## Cr2AgPmO8 in No. 119
r²SCAN results
electron effective mass m*: 1.60 m₀

## Ba2MgPuO6 in Fm-3m
r²SCAN results
electron effective mass m*: 27.00 m₀

## C8H7BrO3 in C2/c
r2SCAN+rVV10 results
electron effective mass m*: 11.00 m₀

## Ba2HfTe4 in P21/m
r2SCAN+rVV10 results
electron effective mass m*: 0.79 m₀

## BaSi4O9 in P321
r²SCAN results
electron effective mass m*: 0.68 m₀

## C8H6N4O8 in P21/c
r2SCAN+rVV10 results
electron effective mass m*: 18.00 m₀

## PaAcSr2Sb4 in No. 10
r2SCAN+rVV10 results
electron effective mass m*: 1.20 m₀

## PuRbGe2Br8 in No. 2
r2SCAN+rVV10 results
electron effective mass m*: 23.00 m₀

## Na3Mg2RuO6 in C2/m
r²SCAN results
electron effective mass m*: 5.30 m₀

## SrBaSbI in No. 160
r2SCAN+rVV10 results
electron effective mass m*: 0.60 m₀

## Y2PrNa3Te6 in No. 12
r2SCAN+rVV10 results
electron effective mass m*: 0.46 m₀

## lead hexacyanoferrate(II) (Pb2Fe(CN)6) in No. 147
r2SCAN+rVV10 results
electron effective mass m*: 2.30 m₀

## Rb2P3 in Fddd
r2SCAN+rVV10 results
electron effective mass m*: 0.99 m₀

## C7H7BrN2S in No. 2
r2SCAN+rVV10 results
electron effective mass m*: 3.80 m₀

## Mn2O3Br in No. 62
r2SCAN+U results
electron effective mass m*: 2.00 m₀

## TiRbCs2Cl6 in No. 12
r2SCAN+U+rVV10 results
electron effective mass m*: 5.80 m₀

## GdSiO in No. 166
r²SCAN results
electron effective mass m*: 0.60 m₀

## TaPbRbO4 in No. 11
r²SCAN results
electron effective mass m*: 0.93 m₀

## C8H10CdClN5O2S2 in P21
r2SCAN+rVV10 results
electron effective mass m*: 1.80 m₀

## MgLi3K3Br8 in No. 166
r2SCAN+rVV10 results
electron effective mass m*: 0.39 m₀

## CrAuS4 in No. 10
r²SCAN results
electron effective mass m*: 0.50 m₀

## Ge2OF5 in C2/m
r²SCAN results
electron effective mass m*: 0.58 m₀

## VMg2F6 in No. 136
r2SCAN+U results
electron effective mass m*: 0.55 m₀

## palladium(II) selenate (PdSeO4) in No. 15
r²SCAN results
electron effective mass m*: 4.20 m₀